transition-state theory on optB88-vdW//r2SCAN+rVV10 gives the reaction O-H* + RuCpEt(CO)2 → O-Ru(C5H5)(CO)2* + C2H6 (RuCpEt(CO)2 = dicarbonyl(cyclopentadienyl)(ethyl)ruthenium) on amorphous SiO2 with 4.1 OH per nm² (1.45 nm² cell, gas at 10 Pa) (remark: not checked against measurements; one patch of a glass that a learned potential made; the slab has a lower form) a base-10 logarithm of the product desorption rate constant in s⁻¹ at 250 °C of 12.7.

PBEsol on rescaled r2SCAN geometries gives one S atom captured by the Co monovacancy in CoAl (Pm-3m) (S next to 8 Al and 6 Co, including the vacancy's formation, S taken from H2S with release of H2, removed Co referred to the pure element) (remark: not checked against measurements; run without spin, though r2SCAN would give the crystal moments) an E_sol (no ZPE) of 2.99 eV and a solution energy with zero-point vibrational energy (ZPVE) evaluated at the r2SCAN level of 2.89 eV.

r2SCAN+rVV10 predicts that the tetragonal (P42/nmc) phase of ZrO2 with cation-site Al on 6.25% of cation sites and anion-site F on 3.12% of anion sites (stress-free, one quasi-random Zr30Al2O62F2 cell) (remark: not checked against measurements) has a bulk modulus (Voigt–Reuss–Hill average) of 192 GPa and a Hill-averaged shear modulus of 66 GPa.

B2GP-PLYP-D3(BJ)//ωB97X-D3(BJ) predicts that the gas-phase dissociative ionization e⁻ + GaCl2(NEt2) → GaCl2⁺ + NEt2 + 2 e⁻ (remark: not checked against measurements) has a thermochemical threshold E_th(0 K) of 11.35 eV.

r2SCAN+rVV10 predicts that C on S's site in free-standing monolayer 1T-SnS2 (remark: the same atoms are lower as another defect; such values missed their lab check) has a (0/+) thermodynamic transition level above the valence band edge of 1.17 eV, a (0/+) thermodynamic transition level below the conduction band edge of 0.78 eV and a Fermi-level position of the +1/0 charge-state transition, with the vacuum level as zero of -5.94 eV.

DFT (r2SCAN) predicts that Ge_As in CuAu-ordered GaAlAs2 (an ordered alloy) has a Bader charge of the Ge atom in charge state 0 of -1.31 e and a Bader charge of the Ge atom in charge state -1 of -1.38 e.

DFT (PBEsol) predicts that random substitution of copper by aluminum in CuAl2 (I4/mcm) (6.2 per 100 lattice sites, or 19% of the Cu sites) has a mass density of 4.10 g/cm3 and a volume dilatation referred to a perfect lattice of as many sites (uncertain by no less than 0.5 percentage points) of 3.2 %.

DFT (r2SCAN) gives a Ga dangling bond (backed by two As and one O) with added F near the interface of Al2O3 on cation-terminated In0.5Ga0.5As(001) (0.3 Å into the In0.5Ga0.5As from interface 2, the lower cation-terminated (001) face of In0.5Ga0.5As against Al2O3) (remark: one site in one model; the site was built around H, so may be tight; a lower structure may be missing; the passivant also bonds to other atoms; not checked against measurements) a F binding energy at fixed charge state q = 0 (free-atom reference, positive = bound) of 5.58 eV, an energy gain upon attaching an isolated fluorine atom with the electron chemical potential at the VBM of In0.5Ga0.5As of 4.71 eV, a binding energy with respect to free atomic fluorine for a mid-gap Fermi level in In0.5Ga0.5As (positive means favourable) of 4.81 eV and a fluorine binding energy referenced to the isolated atom in the n-type limit (Fermi energy at the CBM of In0.5Ga0.5As, positive if favorable) of 4.91 eV.

DFT (r2SCAN) predicts that Hg on Zr's site in monoclinic ZrO2 (P21/c) (charge -2) has an avg. Bader charge (2 O sites, 2.2 Å from defect center) of -1.23 e, a net atomic charge from Bader analysis for one O atom 2.3 Å from the center of the defect of -1.29 e, an avg. Bader charge (2 O sites, 2.4 Å from defect center) of -1.27 e, an avg. Bader charge (2 O sites, 2.5 Å from defect center) of -1.32 e, an avg. Bader charge (3 Zr sites, 3.4 Å from defect center) of 2.65 e and an avg. Bader charge (4 Zr sites, 3.5 Å from defect center) of 2.65 e.

hybrid DFT (HSE06) predicts that Se_P in In4AsP3 (P-43m) (an ordered alloy, with the pure elements as reservoirs) (remark: not checked against measurements) has a formation energy with the Fermi level at midgap of -0.77 eV, an equilibrium charge state for a mid-gap Fermi level of 1 e and a ΔE_f(q = +1) with the Fermi energy at the VBM of -1.34 eV.

ωB97M-V/SMD//B3LYP-D4 predicts that the aqueous cleavage of the Si-Si bond of SiH2-SiH2 in the ring SiH2(SiH2)5 (a cluster model of amorphous silicon) by water (3 further explicit waters, in pure water, associative path) (remark: this method missed its lab check) has a relative electronic energy of the pre-reactive complex (separated reactants set to zero) of -20.1 kJ mol⁻¹, an E_el(TS1) − E_el(separated reactants) for Si–O bond formation with 2 H transfers of 71.4 kJ mol⁻¹, a first-intermediate (adduct) electronic energy relative to the free reactants of 70.3 kJ mol⁻¹, a TS2 electronic energy referenced to the free reactants (Si-Si bond-breaking step) of 84.9 kJ mol⁻¹, a ΔE_el(separated reactants → IM2, bond broken and new group on the central atom) of 66.6 kJ mol⁻¹ and a relative electronic energy of TS3 (transfer of 2 H, separated reactants = 0) of 79.8 kJ mol⁻¹.

PBEsol on rescaled r2SCAN geometries gives a free-standing 0.39 nm thick (001) film of MoSi2 (I4/mmm) (3 atomic layers, both faces Si-terminated and cut 1.29 Å above the next Mo layer) (remark: this method missed its lab check on elements' work functions; the relaxation wasn't fully converged) a workfunction ϕ of 4.44 eV.

PBE0-D3(BJ)/SMD//B3LYP-D4 predicts that the aqueous cleavage of the Si-O bond of Si(OSi(OH)3)2F-OSi(OH)3 (a cluster model of SiO2) by F⁻ (3 further explicit waters, etchant at 1 mol/L, associative path) (remark: this method missed its lab check; in ωB97M-V/SMD it lies below a neighboring minimum, so is no barrier from that side) has a Gibbs energy of activation Δ‡G for TS1 measured from the isolated reactants (formation of the Si-F bond, 25 °C) of 20.6 kJ mol⁻¹.

hybrid DFT (HSE06) gives A15 Mo3Sn (r2SCAN structure) a mean Fermi velocity v_F of 6.91 ×10⁵ m/s.

DFT (r2SCAN) gives interstitial Sn in hexagonal La2O3 (P-3m1) (in the lowest form on its migration path) (remark: a rival form or path lies close; not checked against measurements) a relaxation volume at charge +4, Fermi level at the top of the valence band of 36.0 Å³ and a relaxation volume for q = +4, E_F at the CBM of 37.2 Å³.

PBE0-D3(BJ)//ωB97X-D3(BJ) predicts that the gas-phase dissociative electron attachment e⁻ + MoO(NMe2) → Mo(NMe2) + O⁻ (remark: not checked against measurements) has a thermochemical threshold E_th(0 K) of 5.08 eV.

r2SCAN+rVV10 with HSE06 band edges gives Rh_W in tungstenite (WS2) (P63/mmc) (remark: less sure for a partly filled d or f shell) a (0/+) thermodynamic transition level above the valence band edge of 0.19 eV, a (0/+) thermodynamic transition level below the conduction band edge of 1.39 eV, a (−/0) thermodynamic transition level above the valence band edge of 0.79 eV and a (−/0) thermodynamic transition level below the conduction band edge of 0.79 eV.

B3LYP-D4/C-PCM gives TS2 of aqueous Si-N scission by OH⁻ (silicon nitride modeled as the cluster SiF3-NHSiH3) (3 further explicit waters, etchant at 1 mol/L, associative path; at this point: H transfer) a Si-N bond distance (bond to the leaving group) of 1.904 Å and an unsigned wavenumber of the imaginary mode of 848 1/cm.

r2SCAN-D4//ωB97X-D3(BJ) gives O⁻ formation via the gas-phase ion-pair process TaO + e → O⁻ + Ta⁺ + e (remark: not checked against measurements; an atom's spin-orbit lowering may be too small) a thermochemical threshold E_th(0 K) of 13.91 eV.

transition-state theory on RPBE with rev-vdW-DF2's prefactor gives a single Ag adatom on bare TiN(111), ending in Ti (remark: the same calculation in r2SCAN+rVV10 missed its lab check on barriers; the program warned about an electronic state; the slab's magnetism may be an artefact; only a scale, as the barrier is under 3 kT) a rate constant k_hop(25 °C) per path, easiest direction of 8.9e+10 s⁻¹, a rate constant k_hop(100 °C) per path, easiest direction of 1.5e+11 s⁻¹, a rate constant k_hop(250 °C) per path, easiest direction of 2.6e+11 s⁻¹ and a rate constant k_hop(400 °C) per path, easiest direction of 3.6e+11 s⁻¹.

r2SCAN with half a core hole predicts that an O atom (neighbours Ga at 1.89 Å (which has 3 O), Zn at 1.98 Å (4 O), Zn at 2.06 Å (5 O), Zn at 2.08 Å (5 O); 2.72 Å from the defect) at an O vacancy (charge 0; the missing O was bonded to 3 Ga; nearest metals Ga at 1.4 Å, Ga at 1.6 Å, Ga at 3.3 Å, Zn at 3.3 Å and Zn at 3.3 Å) in amorphous In-Ga-Zn-O (In:Ga:Zn = 1:3:2) (1 eV broadening, energy scale calibrated to ZnO's measured peak) (remark: such values missed their lab check; a learned potential made the glass) has an oxygen K-edge photoabsorption onset (defined by σ reaching 0.25 Mb) of 531.62 eV, a center of gravity of the O K-edge absorption from 528 to 548 eV of 539.07 eV, a photon energy of the 1st of 3 absorption maxima at the oxygen K edge of 534.6 eV, a hν at the 2nd of 3 O K-edge absorption maxima of 536.4 eV and an energy of the 3rd of 3 peaks in the O K-edge XAS spectrum of 539.0 eV.

optB88-vdW//rev-vdW-DF2 predicts that the elementary step CH2OH* + * → CH2* + OH* on Mo(110) (remark: not checked against measurements) has a ΔE_r (each adsorbed species calculated separately) of -1.65 eV.

DFT (r2SCAN) gives Mg migration by the vacancy mechanism in TaSi2 (P6222) (on Si's site, paired with a vacancy of Si) (remark: this method missed its lab check) a diffusion activation energy at constant vacancy concentration of 0.95 eV.

rev-vdW-DF2//r2SCAN+rVV10 predicts that GeH4 adsorbed on hydroxylated monoclinic HfO2(-111), with 2.3 terminal OH and 2.3 bridging OH per nm² (coverage 0.76 per nm², intact) (remark: not checked against measurements) has a ΔE_ads (negative means binding) of -0.36 eV.